DFT results

[PBEsol] Ag1 Fe2 S3 in Cmce: E_f = -0.35 eV per atom
[SG4] Cu14 Ge1 Zn1 in Amm2, neutral V_Cu (site 4 of 7), 48-atom supercell, elemental reference states (remark: doubtful: it includes the strain energy of another functional's geometry): defect formation energy = 1.23 eV
[r²SCAN+D3(BJ)-ATM+SOC] Cu1 Pt2 Zn1 in P4/mmm, Li_Cu, 1 in every 8 substituted: electronic density of states near the Fermi level (within about 0.4 eV) = 0.472 states/eV per atom
[HSE06+D3(BJ)] stibnite Sb2S3 in Pnma, Ge substituting for Sb (3-fold site), 1 in 16 (remark: doubtful: it includes the strain energy of another functional's geometry): substitution energy E_sub = 0.82 eV
[PET-OMAD-S (machine-learned potential)] MgPb3S4 in R-3m: minimum optical phonon frequency ω_min at the Γ point (imaginary modes negative) = 39.24 cm-1
[PET-OMat-S (machine-learned potential)] α-Li2IrO3, Bi atom occupying an Ir lattice site, 1 in 6: substitution energy E_sub = -0.60 eV
[PBEsol] Ge1 Ni3 Pd3 Si2 in P31m, Sb_Si, 1 in every 6 substituted: unit cell dimension a = 6.178 angstrom, c lattice constant = 3.535 angstrom, average bond length at the dopant site (9 nearest neighbors) = 2.615 angstrom, volume change per atom = 2.893 %
[PBEsol] Ag1 Mo7 in C2/m, Zn_Ag, 1 in every 4 substituted: electronic density of states near the Fermi level (within about 0.4 eV) = 0.715 states/eV per atom
[PET-MAD-S 1.6 (machine-learned potential)] Zn2TiSnO6 in R3: θD^el = 567.6 K
[r2SCAN] Ag2 Au1 In2 Pd2(100) slab in C2/m, slab thickness = 4.6 Å (remark: doubtful): workfunction = 4.23 eV
[r²SCAN+SOC] Ta4GaTe3SeS4 in R3m (remark: doubtful: the cell and its end members may not have kept one structure): E_mix (ref. Ta4GaTe4S4 and Ta4GaSe4S4, both F-43m) = 8.632 meV/atom
[MACE-MPA-0 (machine-learned potential)] ordered K0.5Rb0.5AgO2 in Amm2: G_VRH = 14.33 GPa, polycrystalline Young's modulus (Hill) = 37.28 GPa, maximum zone-centre phonon frequency ω_max of the modelled cell = 528.0 cm-1, E_mix (ref. RbAgO2 and KAgO2, both Cmcm) = 1.939 meV/atom, Poisson's ratio νH in the Hill approximation = 0.301, longitudinal sound speed in the polycrystalline material = 3.566 km s⁻¹
[PBEsol] C3 Ta2 Ti2 in C2/m: atomic volume = 11.8 Å3/atom
[PET-MAD-S 1.6 (machine-learned potential)] beta-LiSn in I41/amd, (001) surface, 4.3 Å film: γ_surf = 0.42 J m-2
[PBEsol] SnSi4CGe4 in P1 (remark: doubtful: the gap is so narrow that the bands may be inverted): harmonic mean of the directional hole effective masses = 0.149 m0
[r²SCAN+SOC] Pd5Ag2 in C2/c, (001) surface, 10.7 Å film: calculated bandgap energy = 0.00 eV
[HISS] Ga5 Ir1 Sc3(10-10) slab in P-62m, slab thickness = 17.1 Å: electronic density of states near the Fermi level (within about 0.2 eV) = 0.331 states/eV per atom
[PBEsol+DMFT] F6 Fe1 Li1 Tl2 in Fm-3m: largest long-lived d-shell local moment in the paramagnetic state = 4.819 μB, max. instantaneous d moment = 4.836 μB
[r²SCAN+SOC] Pd3Bi2S2 in I213, W substituting for Bi, 1 in 8 (remark: doubtful: it includes the strain energy of another functional's geometry): substitution energy E_sub = 3.47 eV
[r²SCAN+rVV10] SrMg4In8 in C2/m, neutral In vacancy (14-fold site), 26-atom cell: electronic density of states near the Fermi level (within about 0.4 eV) = 0.387 states/eV per atom
[r2SCAN] B1 Ba1 Na1 O3 in C2/m, neutral V_Na (site 2 of 2), 48-atom supercell, elemental reference states: defect formation energy = 4.17 eV
[r2SCAN] Cu2 P3 Zr2 in P-1, O_P (next to 4 Cu and 3 Zr), 1 in every 12 substituted: unit cell dimension a = 3.630 angstrom, length of lattice vector b = 6.926 angstrom, c lattice constant = 9.369 angstrom, average bond length at the dopant site (7 nearest neighbors) = 2.552 angstrom, volume change per atom = -0.668 %
[HSE06] ordered In0.25Al0.75As0.5Sb0.5 in Cmm2, neutral V_As, 32-atom supercell, elemental reference states (remark: doubtful: it includes the strain energy of another functional's geometry): defect formation energy = 3.75 eV
[r2SCAN] Ag2 S3 Se1 Sn1 Sr1 in P1, vanadium-for-Sn substitution, 1 in every 4 substituted: unit cell dimension a = 6.307 angstrom, length of lattice vector b = 6.325 angstrom, c lattice constant = 6.349 angstrom, average bond length at the dopant site (4 nearest neighbors) = 2.285 angstrom, volume change per atom = -2.088 %